First-principles data

Calculations on ZrO2:Sr (Pca2₁, 6.25% cation-site substitution, 3.12% of O sites vacant for charge balance) (epitaxial constraint: polar phase (111), biaxial strain 0%, orientation of lowest energy for this phase, 1 SQS, Zr30Sr2O62) with r²SCAN+rVV10 yield an effective number of nearest neighbors of Sr of 6.2, a d_mean(Sr), bond length of 2.455 angstrom, an effective number of nearest neighbors of Zr of 6.5, a d_mean(Zr), bond length of 2.139 angstrom, an effective number of nearest neighbors of O of 3.3 and a d_mean(O), bond length of 2.142 angstrom.
With r²SCAN+rVV10, we obtain for Sr- and W-codoped o-ZrO2 (Pca2₁), Sr at 6.25% and W at 6.25% of the cation sublattice (fully relaxed, single Zr28Sr2W2O64 SQS) an effective number of nearest neighbors of Sr of 6.8, a d_mean(Sr), bond length of 2.395 angstrom, an effective number of nearest neighbors of Zr of 6.6, a d_mean(Zr), bond length of 2.143 angstrom, an effective number of nearest neighbors of W of 6.1 and a d_mean(W), bond length of 1.961 angstrom.
Calculations on Sr5Ti4O13 in the Ruddlesden-Popper structure with 4 substitutional Ca on the Sr sublattice per 2-formula-unit cell (lowest-energy configuration found, zero stress, space group C2221) with r²SCAN+rVV10 (remark: not checked against measurements) yield an effective number of neighbours coordinating strontium of 11.3, a largest deviation of Sr from its ideal lattice site of 0.08 angstrom, an average bond length at the Ti sites of 1.950 angstrom, a shortest bond distance involving titanium of 1.902 angstrom, an effective number of neighbours coordinating titanium of 6 and a largest deviation of Ti from its ideal lattice site of 0.23 angstrom.